DFT (r2SCAN) predicts that pyrochlore lanthanum hafnate [#227] has a shear modulus of 95 GPa and an E-modulus of 241 GPa. DFT (r2SCAN) predicts that TaHf2C3 [#12] has a shear modulus of 217 GPa and an E-modulus of 517 GPa. r2SCAN+U predicts that Ta16CrNi7O48 [#12] has a shear modulus of 96 GPa and an E-modulus of 248 GPa. DFT (r2SCAN) predicts that Fe3Te4 [R-3] has a shear modulus of 9 GPa and an E-modulus of 25 GPa. DFT (r2SCAN) gives ordered Sn0.5Ge0.25Si0.25 [#122] a shear modulus of 39 GPa and an E-modulus of 97 GPa. DFT (r2SCAN) predicts that Ni8P3 [#167] has a shear modulus of 56 GPa and an E-modulus of 155 GPa. r2SCAN+rVV10 predicts that ordered In0.75Ga0.25Bi [#121] has a shear modulus of 18 GPa and an E-modulus of 46 GPa. DFT-PBEsol gives Sr8Bi5As [I-4] a shear modulus of 15 GPa and an E-modulus of 39 GPa. DFT (r2SCAN) gives Hf5Sr24SiO36 [#147] a shear modulus of 53 GPa and an E-modulus of 135 GPa. r2SCAN+rVV10 gives PrCsSe2 [#166] a shear modulus of 22 GPa and an E-modulus of 54 GPa. r2SCAN+D4 gives TiTeSe [#11] a shear modulus of 18 GPa and an E-modulus of 44 GPa. DFT-PBEsol gives V3TiC2As2 [#156] a shear modulus of 138 GPa and an E-modulus of 340 GPa. DFT (r2SCAN) gives K2NiF4-type VSr2O4 a shear modulus of 79 GPa and an E-modulus of 201 GPa. DFT (r2SCAN) predicts that MoNiB2 [Pnma] has a shear modulus of 161 GPa and an E-modulus of 405 GPa. DFT (r2SCAN) predicts that ReCaN3 [#15] has a shear modulus of 37 GPa and an E-modulus of 90 GPa. DFT (r2SCAN) predicts that In2AsTe [P4/mmm] has a shear modulus of 34 GPa and an E-modulus of 86 GPa.